Simulation summary

HSE predicts that triclinic La$_{2}$AgAuO$_{4}$ (P$\bar{1}$) (uniaxial strain ε = +2% along [010]) has a calculated smallest direct gap of 3.061 eV, an energy relative to the unstrained cell of 1.706 meV/atom and a uniaxial stress, positive in tension of 1.586 GPa. r²SCAN predicts that monoclinic Ba$_{3}$Sr$_{3}$Ir$_{3}$Al$_{2}$Ga (Cm) (uniaxial strain ε = -0.8% along [010]) has a lattice constant a of 7.525 Å, a lattice constant b of 12.88 Å, a lattice constant c of 9.007 Å, a density of 5.436 g/cm³, a mean distance to the nearest neighbour of 2.890 Å and a shortest distance from Al to its first shell of neighbours of 2.480 Å. SG4 predicts that trigonal MgHg$_{2}$STe$_{2}$ (P3m1) has a lowest optical phonon at the zone centre (negative if imaginary) of 19.05 cm⁻¹. HSE gives tetragonal SrWO$_{4}$ (I4$_{1}$/amd) an elastic constant C33 of 138.9 GPa, an elastic constant C44 of 23.02 GPa, a Poisson's ratio (Hill average) of 0.336, a longitudinal speed of sound in a polycrystal of 4.197 km/s, a transverse speed of sound in a polycrystal of 2.084 km/s and an elastic Debye temperature of 270.2 K.